r2SCAN meta-GGA run on InTi3N (space group #65) finished: states at the Fermi level = 0.66 per eV per atom
HSE06 hybrid DFT run on PdTeSe (space group #156) finished: computed band gap = 0.00 eV
r2SCAN+rVV10 run on ZnRb2PH (space group #11) finished: mean Bader basin volume (Rb) = 30.1 Å³, mean Bader basin volume (Zn) = 18.6 Å³, mean Bader basin volume (P) = 39.3 Å³, mean Bader basin volume (H) = 13.9 Å³
r2SCAN+rVV10 run on CuSr2AsP (space group #59) finished: resistivity times mean free path along worst axis = 247 ×10⁻¹⁶ Ω m²
r2SCAN meta-GGA run on TiCoPtGa (space group F-43m) finished: nearest neighbours (Co–Ga) = 2.63 Å, nearest neighbours (Ti–Pt) = 2.63 Å
r2SCAN meta-GGA run on RhCs3H6 (space group #225) finished: electrons per atom (filled shells, Cs 5p) = 6.0, band centre from the valence band top (filled shells, Cs 5p) = -8.37 eV, electrons per atom (filled shells, Rh 4d) = 8.3, band centre from the valence band top (filled shells, Rh 4d) = -0.85 eV, electrons per atom (filled shells, H 1s) = 1.3, band centre from the valence band top (filled shells, H 1s) = -1.86 eV
r2SCAN meta-GGA run on Ni5Y2Si3 (space group #72) finished: mean Bader basin volume (Y) = 14.2 Å³, mean Bader basin volume (Ni) = 14.7 Å³, mean Bader basin volume (Si) = 14.8 Å³
r2SCAN meta-GGA run on SnNi2Ti2Sb (space group #160) finished: resistivity times mean free path along worst axis = 21.1 ×10⁻¹⁶ Ω m²
r2SCAN+rVV10 run on Rb2AuH (space group Cmcm) finished: energy above hull = 30 meV/atom, cohesive energy = 2.19 eV/atom, density = 4.81 g/cm³, formation energy with spin-orbit coupling = -0.219 eV/atom
r2SCAN meta-GGA run on Al3Ba3Si2 (space group #63) finished: mean Bader charge (Ba) = 1.14 e, mean Bader charge (Al) = 0.33 e, mean Bader charge (Si) = -2.21 e
r2SCAN meta-GGA run on Ir2CoScB (space group #123) finished: resistivity times mean free path along worst axis = 28.5 ×10⁻¹⁶ Ω m², spin polarisation of current = 12 %
r2SCAN meta-GGA run on Pd4Sr2Ge3Sb (space group #115) (remark: metallic, and in good metals electrons carry most of the heat) finished: bulk over shear modulus = 3.25, longitudinal sound speed = 4.11 km/s, transverse sound speed = 1.92 km/s, mean sound speed = 2.16 km/s, Debye temperature = 235 K, minimum lattice thermal conductivity = 0.59 W/(m K)
r2SCAN+U+rVV10 run on CuAgRb2Br4Cl2 (space group #139) finished: mean Bader charge (Rb) = 0.87 e, mean Bader charge (Ag) = 0.71 e, mean Bader charge (Cu) = 0.76 e, mean Bader charge (Br) = -0.50 e, mean Bader charge (Cl) = -0.60 e
r2SCAN meta-GGA run on GaInPt2Ba (space group #129) finished: formation energy = -0.86 eV/atom
r2SCAN meta-GGA run on NaLiHfO3 (space group C2/c) finished: quadrupole coupling size (Li) = 0.277 MHz, highest NQR line (Li) = 0.139 MHz, field gradient Vzz (Hf) = -6.29 ×10²¹ V/m², field gradient's asymmetry (Hf) = 0.08, quadrupole coupling size (Hf) = 513 MHz, highest NQR line (Hf) = 110 MHz
r2SCAN + SOC run on C6H16N2O10Te2V2 (space group P-1) finished: valence spin splitting = 0.00 meV, valence spin splitting coefficient α = 0.00 eV Å, conduction spin splitting = 0.00 meV, conduction spin splitting coefficient α = 0.00 eV Å
r2SCAN+rVV10 run on Au2La6ON (space group #14) finished: elastic constant (C11) = 109 GPa, elastic constant (C12) = 58.1 GPa, elastic constant (C13) = 54.7 GPa, elastic constant (C22) = 111 GPa, elastic constant (C23) = 58.0 GPa, elastic constant (C33) = 107 GPa
r2SCAN meta-GGA run on Rh5Ho8C12 (space group #12) finished: elastic constant (C44) = 62.0 GPa, elastic constant (C55) = 79.5 GPa, elastic constant (C66) = 55.5 GPa, elastic constant (C15) = -28.8 GPa, elastic constant (C25) = 7.9 GPa, elastic constant (C35) = -35.2 GPa
r2SCAN meta-GGA run on NiSbAs (space group #31) finished: reflectance (450 nm) = 61 %, reflectance (550 nm) = 60 %, reflectance (633 nm) = 60 %, reflectance (650 nm) = 60 %
r2SCAN meta-GGA run on ZnNi2Ta2 (space group #127) finished: bulk modulus = 209 GPa
r2SCAN meta-GGA run on Zr2IrGe2 (space group C2/m) finished: colour CIELAB (L*) = 76, colour CIELAB (a*) = -1, colour CIELAB (b*) = 2, colour CIELAB (C*) = 2
r2SCAN+rVV10 run on RbYCu2Sb2 (space group P-3m1) finished: states at the Fermi level = 0.18 per eV per atom
r2SCAN meta-GGA run on SrFeN3 (space group Cmcm) finished: field gradient Vzz (Sr) = 3.76 ×10²¹ V/m², field gradient's asymmetry (Sr) = 0.69, quadrupole coupling size (Sr) = 27.7 MHz, highest NQR line (Sr) = 4.43 MHz, field gradient Vzz (Fe) = -3.81 ×10²¹ V/m², field gradient's asymmetry (Fe) = 0.14
r2SCAN meta-GGA run on Y4SiSeS2 (space group P2/m) finished: mean Bader basin volume (Y) = 15.7 Å³, mean Bader basin volume (Si) = 32.8 Å³, mean Bader basin volume (Se) = 31.1 Å³, mean Bader basin volume (S) = 28.5 Å³